An In atom (neighbours O at 2.14, 2.17, 2.18, 2.25 and 2.28 Å; H at 1.85 Å; nearest metal In at 3.21 Å; 1.85 Å from the defect) at interstitial H (charge -1; as H on metal; nearest metals In at 1.9 Å, In at 2.8 Å, In at 2.8 Å, In at 3.1 Å and In at 3.5 Å) in amorphous In<sub>2</sub>O<sub>3</sub> (a-In<sub>2</sub>O<sub>3</sub>) was studied in r2SCAN (remark: not checked against measurements; a learned potential made the glass; usually not the lowest form at this charge; without the cell's charged background, about 0.2 eV higher per unit of positive charge; with the core hole its sign may differ), where its initial-state In 1s binding-energy shift (relative to its element's mean in the defect-free film) equals -0.18 eV and its initial-state In 1s binding-energy shift (relative to the same atom without the defect) equals -0.42 eV.
An In atom (bonded to 6 O; 3.95 Å from the defect) at an O vacancy holding one H (charge +1; as H on metal; the missing O was bonded to 1 In, 1 Ga and 1 Zn; nearest metals Ga at 1.8 Å, Zn at 1.9 Å, In at 2.3 Å, Ga at 3.2 Å and Ga at 3.5 Å) in amorphous In-Ga-Zn-O (In:Ga:Zn = 3:2:1) was studied in r2SCAN (remark: not checked against measurements; a learned potential made the glass; without the cell's charged background, about 0.2 eV higher per unit of positive charge; with the core hole its sign may differ), where its initial-state In 1s binding-energy shift (relative to its element's mean in the defect-free film) equals 0.23 eV and its initial-state In 1s binding-energy shift (relative to the same atom without the defect) equals 0.20 eV.